Computed values

Cu3Au-type Pt3Cd, in the unit cell of Pt3In; DFT-PBEsol; intrinsic resistivity at 300 K: 12.3 μΩ cm
ZrNbZn6 (P4/mmm); DFT-PBEsol; intrinsic resistivity at 300 K: 26.9 μΩ cm
Ta2WTi3 (Amm2); DFT-r2SCAN; intrinsic resistivity at 300 K: 53.3 μΩ cm
LaPdGa2Si (I4mm); DFT-PBEsol; intrinsic resistivity at 300 K: 23.5 μΩ cm
Ti3Cu4Ga2 (P-62m); DFT-PBEsol; intrinsic resistivity at 300 K: 49.3 μΩ cm
AlPd2Ga (Cmcm), in the unit cell of MgPd2Ga; DFT-r2SCAN; intrinsic resistivity at 300 K: 21.2 μΩ cm
Nb4ZnC2P (P-6m2); DFT-r2SCAN; intrinsic resistivity at 300 K: 32.4 μΩ cm
TaAg3 (P-6m2); DFT-r2SCAN; intrinsic resistivity at 300 K: 14.8 μΩ cm
V3TaRu2 (P4/mmm); DFT-r2SCAN; intrinsic resistivity at 300 K: 64.5 μΩ cm
Ba2ZnCu (P4/mmm); DFT-r2SCAN; intrinsic resistivity at 300 K: 60.9 μΩ cm
TiCu2Ir (Pmm2); DFT-PBEsol; intrinsic resistivity at 300 K: 26.4 μΩ cm
HfZr2NbN4 (P3m1); DFT-PBEsol; intrinsic resistivity at 300 K: 30.9 μΩ cm
MgHf2C (R3m); DFT-r2SCAN; intrinsic resistivity at 300 K: 24.6 μΩ cm
Ag2LaAs2 (P-3m1), in the unit cell of Mg2LaAs2; DFT-r2SCAN; intrinsic resistivity at 300 K: 27.7 μΩ cm
HfTiB4 (Pmmm); DFT-r2SCAN; intrinsic resistivity at 300 K: 6.4 μΩ cm
Mg2Y3In (P-3m1); DFT-PBEsol; intrinsic resistivity at 300 K: 56.5 μΩ cm